First-principles data

When tetragonal P42/nmc HfO2 with In substituting 6.25% of the cation sites and charge-compensating vacancies on 1.56% of the O sites (fully relaxed, single Hf30In2O63 SQS) is calculated with DFT-LDA (remark: the same calculation in r2SCAN+rVV10 missed its lab check; the tetragonal cell is distorted, and is tetragonal only on average), the energy relative to the polar Pca21 phase is 39.9 meV per formula unit.

We ran r2SCAN+rVV10 on t-Hf0.5Zr0.5O2 (space group P42/nmc) co-doped with 3.12% Al and 3.12% Ga on cation sites plus 1.56% compensating V_O per O site (fully relaxed, single Hf15Zr15AlGaO63 SQS) (remark: this method missed its lab check) and found that its energy relative to the polar Pca21 phase is 10.8 meV per formula unit.

When the antipolar Pbca phase of HfO2 with Sc and Nb substituted on 12.5% and 12.5% of the cation sites, respectively (fully relaxed, single Hf24Sc4Nb4O64 SQS) is calculated with HSE06 on r2SCAN+rVV10 geometries (remark: not checked against measurements), the energy relative to the polar Pca21 phase is -10.3 meV per formula unit.

We ran r2SCAN+rVV10 on Ta,N-codoped t-Hf0.5Zr0.5O2 (P42/nmc) with 3.12% Ta on the cation sublattice and 1.56% N on the anion sublattice (fully relaxed, single Zr16Hf15TaO63N SQS) (remark: this method missed its lab check) and found that its energy relative to the polar Pca21 phase is 53.1 meV per formula unit.

When the P21/c monoclinic phase of ZrO2 with Ba dopants at 9.38% of cation sites and charge-neutralizing O vacancies at 4.69% of sites (fully relaxed, single Zr29Ba3O61 SQS) is calculated with r²SCAN (remark: not checked against measurements; the polar phase is strongly distorted), the energy relative to the polar Pca21 phase is 0.6 meV per formula unit.

We ran HSE06 on r2SCAN+rVV10 geometries on antipolar Pbca HfO2 co-doped with 3.12% Sc on the cation sublattice and 1.56% F on the anion sublattice (fully relaxed, single Hf31ScO63F SQS) (remark: not checked against measurements) and found that its energy relative to the polar Pca21 phase is -12.2 meV per formula unit.

We ran DFT-LDA on tetragonal (P42/nmc) ZrO2 with uncompensated vacancies on 4.69% of the O sites (stress-free, Zr32O61 cell) (remark: the same calculation in r2SCAN+rVV10 missed its lab check) and found that its energy relative to the polar Pca21 phase is -1.7 meV per formula unit.

When the antipolar Pbca phase of ZrO2 with Al and Ta substituted on 6.25% and 6.25% of the cation sites, respectively (fully relaxed, single Zr28Al2Ta2O64 SQS) is calculated with HSE06 on r2SCAN+rVV10 geometries (remark: not checked against measurements), the energy relative to the polar Pca21 phase is 17.8 meV per formula unit.

We ran GGA-PBEsol on Al/Ta co-doped tetragonal HfO2 (P42/nmc) with 6.25% Al and 6.25% Ta on the cation sites (fully relaxed, single Hf28Al2Ta2O64 SQS) (remark: the same calculation in r2SCAN+rVV10 missed its lab check; the tetragonal cell is distorted, and is tetragonal only on average) and found that its energy relative to the polar Pca21 phase is 23.8 meV per formula unit.

When tetragonal (P42/nmc) Hf0.5Zr0.5O2 with Gd on 6.25% of the cation sites and Ta on 6.25% of the cation sites (stress-free, one quasi-random Hf14Zr14Gd2Ta2O64 cell) is calculated with r2SCAN+rVV10 (remark: this method missed its lab check), the energy relative to the polar Pca21 phase is 34.1 meV per formula unit.

When monoclinic (P21/c) HfO2 with La on 3.12% of the cation sites, Sc on 3.12% of the cation sites and compensating vacancies on 1.56% of the O sites (stress-free, one quasi-random Hf30LaScO63 cell) is calculated with r2SCAN+rVV10 (remark: not checked against measurements), the energy relative to the polar Pca21 phase is -29.3 meV per formula unit.

When the monoclinic P21/c phase of ZrO2 with 1.56% of the O atoms removed for charge compensation and 6.25% of the cations replaced by La, layer by layer, in adjacent cation planes normal to the b axis of the ferroelectric phase (σ = 0, Zr30La2O63 supercell) is calculated with r2SCAN+rVV10 (remark: not checked against measurements), the energy relative to the polar Pca21 phase is -13.9 meV per formula unit.

When Lu/Ta co-doped orthorhombic Pbcn HfO2 with 12.5% Lu and 12.5% Ta on the cation sites (fully relaxed, single Hf24Lu4Ta4O64 SQS) is calculated with r²SCAN (remark: not checked against measurements), the energy relative to the polar Pca21 phase is 2.0 meV per formula unit.

We ran HSE06 on r2SCAN+rVV10 geometries on the P21/c monoclinic phase of Hf0.5Zr0.5O2 with Al dopants at 12.5% of cation sites and charge-neutralizing O vacancies at 3.12% of sites (fully relaxed, single Hf14Zr14Al4O62 SQS) (remark: not checked against measurements; the polar phase is strongly distorted; a more distorted form of the stress-free polar phase is lower) and found that its energy relative to the polar Pca21 phase is -71.1 meV per formula unit.

When tetragonal P42/nmc ZrO2 with Bi substituting 18.8% of the cation sites and charge-compensating vacancies on 4.69% of the O sites (fully relaxed, single Zr26Bi6O61 SQS) is calculated with GGA-PBEsol (remark: the same calculation in r2SCAN+rVV10 missed its lab check; a more distorted form of the stress-free polar phase is lower), the energy relative to the polar Pca21 phase is -30.8 meV per formula unit.

We ran r2SCAN+rVV10 on tetragonal P42/nmc ZrO2 with Dy substituting 12.5% of the cation sites and charge-compensating vacancies on 3.12% of the O sites (fully relaxed, single Zr28Dy4O62 SQS) (remark: this method missed its lab check; a more distorted form of the stress-free polar phase is lower) and found that its energy relative to the polar Pca21 phase is -53.7 meV per formula unit.

We ran DFT-LDA on the P21/c monoclinic phase of HfO2 with Sr dopants at 6.25% of cation sites and charge-neutralizing O vacancies at 3.12% of sites (fully relaxed, single Hf30Sr2O62 SQS) (remark: not checked against measurements) and found that its energy relative to the polar Pca21 phase is -8.9 meV per formula unit.

When non-polar orthorhombic (Pbcn) HfO2 with Gd on 12.5% of the cation sites, Ti on 6.25% of the cation sites and compensating vacancies on 3.12% of the O sites (stress-free, one quasi-random Hf26Gd4Ti2O62 cell) is calculated with HSE06 on r2SCAN+rVV10 geometries (remark: not checked against measurements; the polar phase is strongly distorted), the energy relative to the polar Pca21 phase is 52.0 meV per formula unit.

We ran DFT-LDA on the P21/c monoclinic phase of ZrO2 with Mn dopants at 9.38% of cation sites and charge-neutralizing O vacancies at 4.69% of sites (fully relaxed, single Zr29Mn3O61 SQS) (remark: not checked against measurements; a more distorted form of the stress-free polar phase is lower) and found that its energy relative to the polar Pca21 phase is -26.1 meV per formula unit.

We ran DFT-LDA on tetragonal (P42/nmc) ZrO2 with Al on 3.12% of the cation sites and F on 1.56% of the anion sites (stress-free, one quasi-random Zr31AlO63F cell) (remark: the same calculation in r2SCAN+rVV10 missed its lab check) and found that its energy relative to the polar Pca21 phase is 0.5 meV per formula unit.

When Hf0.25Zr0.75O2 in the monoclinic P21/c phase (fully relaxed, single Zr24Hf8O64 SQS) is calculated with r²SCAN (remark: not checked against measurements), the energy relative to the polar Pca21 phase is -52.9 meV per formula unit.

We ran GGA-PBEsol on HfO2 with the monoclinic P21/c structure and dual cation substitution by Al (12.5%) and Nb (12.5%) (fully relaxed, single Hf24Al4Nb4O64 SQS) (remark: not checked against measurements) and found that its energy relative to the polar Pca21 phase is -66.3 meV per formula unit.

We ran r²SCAN on Si-substituted HfO2 with the tetragonal P42/nmc structure and an Si cation fraction of 6.25% (fully relaxed, single Hf30Si2O64 SQS) (remark: the same calculation in r2SCAN+rVV10 missed its lab check; the tetragonal cell is distorted, and is tetragonal only on average) and found that its energy relative to the polar Pca21 phase is -11.7 meV per formula unit.

We ran HSE06 on r2SCAN+rVV10 geometries on antipolar o-Hf0.5Zr0.5O2 (Pbca) with 9.38% Mg cation substitution compensated by 4.69% vacancies on the O sublattice (fully relaxed, single Zr15Hf14Mg3O61 SQS) (remark: not checked against measurements) and found that its energy relative to the polar Pca21 phase is -8.7 meV per formula unit.